Computed values

DFT (PBEsol) run on Sb_4 on θ-TaN(0001) terminated by 1 ML NH at the next N sites, lowest in energy among the heaped or upright isomers (remark: an idealized termination) finished: shortest intracluster Sb–Sb distance = 2.82 Å, closest contact with a surface H atom = 3.00 Å, net Bader charge of the cluster = 0.02 e, cluster net spin magnetic moment from Hirshfeld analysis = 0.0 μ_B, E_adh (vs. isolated cluster at its as-adsorbed geometry, positive if bound) = 0.25 eV